U2O2Cl5 (space group Cmmm, #65) | r2SCAN+U | convex hull distance ΔE_hull: 28 meV per atom | volumetric mass density: 4.70 g cm⁻³
m-hafnium oxide, hydrogen–carbon complex (H_i–C_O) | DFT-HSE06 (remark: C_O–H_i(+7) may not be converged) | total magnetisation (charge state +7): 0 μ_B
rock salt strontium selenide | r2SCAN+rVV10 | first-neighbor distance r(Sr–Se): 3.12 Å
Ir3Y5 (10-12) surface (space group P63/mcm, #193), Ir termination above Y | DFT-r2SCAN | outward shift δz of outer Ir atoms with respect to mid-slab: -0.65 Å
potassium hexaiodotellurate (K2TeI6) (space group P21/c, #14), iodine-site vacancy, site 4e at 0.16 0.0 0.25 | r2SCAN+rVV10 with HSE06 band edges | charge-state transition level (+1/0) referenced to the VBM: 0.96 eV | charge-state transition level (+1/0) under the CBM: 1.21 eV | charge-state transition level (0/−1) referenced to the VBM: 1.51 eV | charge-state transition level (0/−1) under the CBM: 0.66 eV
WCu2O4 (space group P-1, #2), magnesium at the copper position, site 2i at 0.22 0.7 0.4 | r2SCAN with HSE06 band edges (remark: further charges may be stable) | emission FWHM at room temperature for hole capture in charge state 0: 0.38 eV
α-Al2O3 (space group R-3c), C on Al's site next to N on O's site | DFT-HSE06 (remark: C_Al–N_O(-6) can rearrange into a lower defect; C_Al–N_O(-6) has rearranged away from the named sites; some electrons of C_Al–N_O(-6) may be the host's own; C_Al–N_O(-6) may not be converged; the host may rearrange around C_Al–N_O(-6); shallow levels aren't counted) | lowest stable q: -6 e
yttrium molybdate (Y2Mo3O12) (space group P-421m, #113), fluorine at the oxygen position, site 8f at 0.04 0.81 0.1 | DFT-HSE06 | charge-state transition level (+1/0) referenced to the VBM: 4.12 eV | charge-state transition level (+1/0) under the CBM: 0.91 eV
CdZn3Se4 (space group P-43m), interstitial Se, in the growth that favours it most | r2SCAN with HSE06 band edges | formation energy in the +3 charge state with the Fermi level at the valence band maximum: 2.45 eV | formation energy in the +2 charge state with the Fermi level at the valence band maximum: 1.76 eV | formation energy in the +1 charge state with the Fermi level at the valence band maximum: 1.57 eV | formation energy in the 0 charge state with the Fermi level at the valence band maximum: 2.03 eV | formation energy in the -1 charge state with the Fermi level at the valence band maximum: 4.60 eV
SrMg2Sb1.476As0.524 (space group P-3m1, #164), random mixed crystal | r2SCAN+rVV10 | mean Mg–Sb NN distance: 2.86 Å | mean Mg–As NN distance: 2.72 Å
TaRhSr2O6 (space group I4/m, #87), oxygen-site vacancy, site 8h at 0.22 0.29 0 | r2SCAN with HSE06 band edges (remark: further charges may be stable) | number of unpaired electrons in the +2 charge state: 0.00 | number of unpaired electrons in the +1 charge state: 1 | number of unpaired electrons in the 0 charge state: 0.00
Sn2Ba (space group P-3m1, #164), neutral tin-site vacancy, Sn-rich | DFT-r2SCAN | defect formation enthalpy ΔHf: 1.19 eV